Calculated properties

When the Zr interstitial (Zr<sub>i</sub>) in diamond cubic Si (charge +1, spin 3/2, about Td symmetry, nucleus: Si with 4 Si at 2.35 to 2.36 Å, 8.06 Å from the atom with the most spin, mean of 24 alike) is calculated with HSE06 (remark: the isotropic part lacks core polarization), the ²⁹Si a<sub>iso</sub> is -2.08 MHz and the anisotropic part b of the silicon-29 hyperfine interaction (where A∥ = a + 2b) is -0.07 MHz.
When the H–N complex (H<sub>i</sub>–N<sub>i</sub>) in 4H-SiC (4H polytype, charge +1, spin 1/2, about Cs symmetry, nucleus: Si with 1 N at 1.77 Å and 3 C at 1.82 to 1.88 Å, 1.77 Å from the atom with the most spin) is calculated with PBEsol on HSE06 geometries (remark: the isotropic part lacks core polarization), the ²⁹Si a<sub>iso</sub> is 8.26 MHz and the anisotropic part b of the silicon-29 hyperfine interaction (where A∥ = a + 2b) is -0.08 MHz.
We ran r2SCAN on HSE06 geometries on interstitial C in beta-Si3N4 in P63/m (charge +1, spin 1/2, about C1 symmetry, nucleus: Si with 4 N at 1.71 to 1.91 Å, 2.76 Å from the atom with the most spin) (remark: the isotropic part lacks core polarization) and found that its ²⁹Si a<sub>iso</sub> is -61.1 MHz and its anisotropic part b of the silicon-29 hyperfine interaction (where A∥ = a + 2b) is -3.98 MHz.